In3GaTe4 in I-42m by DFT-LDA => a-axis lattice constant 8.194 Å, cell parameter along the c axis 6.805 Å, density ρ 6.720 g cm⁻³, mean nearest-neighbor separation 2.852 Å, minimum distance between any two atoms 2.647 Å
Si2GeN4 in P21/m, S substituting for N (site 4 of 4), 1 in 16 by revPBE+D3 => net spin magnetic moment per cell 0.995 Bohr magnetons, maximum local spin moment 0.117 Bohr magnetons
ilmenite CdSnO3, (0001) face, 4.9 Å thick by DFT-LDA => IP 6.4 eV
cubic NbAu3 in Fm-3m by GGA-PBE => density ρ 15.98 g cm⁻³, mean nearest-neighbor separation 2.847 Å, a-axis lattice constant 6.575 Å, mean Nb–neighbor distance (8 nearest neighbors) 2.847 Å, mean Au–neighbor distance (8 nearest neighbors) 2.847 Å